DFT results

At the r²SCAN level, a Zn atom (bonded to 4 O; to 5 O without the defect; 2.84 Å from the defect) at interstitial H (charge -1; as H on metal; nearest metals Zn at 1.7 Å, In at 1.9 Å, Zn at 2.8 Å, Zn at 3.0 Å and Zn at 3.4 Å) in amorphous indium-zinc oxide (2:1 In:Zn) (remark: such values missed their lab check; a learned potential made the glass; usually not the lowest form at this charge; includes a lasting rearrangement of the glass; the sign means little, as η is near 1) shows a ⁶⁷Zn quadrupole coupling constant (C_Q) of 24.6 MHz and an EFG tensor asymmetry of 0.90.